DFT results

Crystal, Symmetry, Case, Theory, Remark, Result
CsKCdPb, Ama2, -, r2SCAN, -, lowest zone-center optical phonon frequency (negative if imaginary) 31.87 cm⁻¹
ZrPb₂, Fddd, -, SevenNet-l3i5 (machine-learned potential), -, lowest zone-center optical phonon frequency (negative if imaginary) 33.78 cm⁻¹
CoPt₄Ni₃, I4/mmm, -, PBEsol, -, lowest zone-center optical phonon frequency (negative if imaginary) 83.75 cm⁻¹
C₇H₇Cl₂CuN₇, P-1, -, r2SCAN+D3(BJ), -, lowest zone-center optical phonon frequency (negative if imaginary) 22.90 cm⁻¹
PbSn4S5, I4, -, PET-OMat-S (machine-learned potential), -, lowest zone-center optical phonon frequency (negative if imaginary) -40.35 cm⁻¹
SnSSe, P63mc, -, PET-OMat-S+D3(BJ) (machine-learned potential), -, lowest zone-center optical phonon frequency (negative if imaginary) 25.33 cm⁻¹
Hg₃BeS₄, R3m, -, PET-OMAD-S (machine-learned potential), -, lowest zone-center optical phonon frequency (negative if imaginary) 16.92 cm⁻¹
Co₂Pt₂Cu₃, R3m, -, MACE-MPA-0 (machine-learned potential), -, lowest zone-center optical phonon frequency (negative if imaginary) 36.99 cm⁻¹
Pt₃RuNi₄, Pmm2, -, PBEsol, -, lowest zone-center optical phonon frequency (negative if imaginary) 57.67 cm⁻¹
PtZn7Cd, Fmm2, -, PBEsol, -, lowest zone-center optical phonon frequency (negative if imaginary) 65.69 cm⁻¹
Ag₅Ni₄, I4/mmm, -, PET-OMat-S (machine-learned potential), -, lowest zone-center optical phonon frequency (negative if imaginary) 46.15 cm⁻¹
hexagonal La2O2S, P-3m1, +3% biaxial strain in the (0001) plane, MACE-MPA-0 (machine-learned potential), -, lowest zone-center optical phonon frequency (negative if imaginary) 82.82 cm⁻¹
MgZnS₂, P-4m2, biaxially strained by +1.5% in the (001) plane, HSE06, -, lowest zone-center optical phonon frequency (negative if imaginary) 113.9 cm⁻¹
U₃O₈, P-62m, -, r2SCAN, doubtful, lowest zone-center optical phonon frequency (negative if imaginary) 75.80 cm⁻¹
PdNiSn, P4/nmm, -, vdW-DF2, -, lowest zone-center optical phonon frequency (negative if imaginary) 43.35 cm⁻¹
CuLi₂IrH₆, P-3m1, -, SG4, -, lowest zone-center optical phonon frequency (negative if imaginary) -122.2 cm⁻¹; ε∞ (isotropic average) 4.654; long-wavelength refractive index n∞ averaged over polarisation directions 2.157